r²SCAN gives SiC (space group P6₃/mmc) (remark: doubtful: it includes the strain energy of another functional's geometry) an energy relative to the P3m1 phase of 352.8 meV atom⁻¹.